Calculated properties

## HfZrTiS3Se3 (space group R3, #146)
MS2 results
remark: doubtful: it includes the strain energy of another functional's geometry
formation energy: -1.46 eV/atom

## Ti2PSe2 (space group R-3m, #166)
DFT (LDA) results
remark: doubtful: it includes the strain energy of another functional's geometry
formation energy: -1.24 eV/atom

## CoPt2 (space group I41/amd)
DFT-PBEsol results
formation energy: -0.06 eV/atom

## Pt2Ni3 (space group Pm, #6)
MACE-MPA-0 (machine-learned potential) results
formation energy: -0.04 eV/atom

## Ti6Ru5Ir (space group Immm)
DFT-HSE06 results
remark: doubtful: it includes the strain energy of another functional's geometry
formation energy: -1.02 eV/atom

## LiFeHfTiO6 (space group R3, #146)
DFT-HSE06 results
formation energy: -2.77 eV/atom

## CaZn2GaSi (space group I-4m2, #119)
PET-OMat-S (machine-learned potential) results
formation energy: -0.26 eV/atom

## Mg2CdZn2Se5 (space group I-4m2, #119)
PET-OMat-S (machine-learned potential) results
formation energy: -0.90 eV/atom

## SrMgZnF6 (space group P312)
SevenNet-0 (machine-learned potential) results
formation energy: -3.24 eV/atom

## K3NbO2Se2 (space group Fmm2, #42)
DFT-HSE06 results
formation energy: -1.81 eV/atom

## Sr4Ag6AlGaSn8 (space group I-42m, #121)
DFT-PBEsol results
formation energy: -0.41 eV/atom

## Y3Ir2Pd (space group Cmmm)
MS1 results
remark: doubtful: it includes the strain energy of another functional's geometry
formation energy: -0.80 eV/atom

## Sr2GeAs2 (space group P2_1/c, #14)
PET-OMAD-S (machine-learned potential) results
formation energy: -0.87 eV/atom

## Au2CuAgGe8P8 (space group P2, #3)
PET-OMAD-S (machine-learned potential) results
formation energy: 0.11 eV/atom

## CaAuAs (space group P-6m2, #187)
DFT-PBEsol results
formation energy: -0.85 eV/atom

## CoNi4Cu2 (space group C2/m)
DFT-HSE06 results
remark: doubtful: the cell isn't fully relaxed
formation energy: -0.05 eV/atom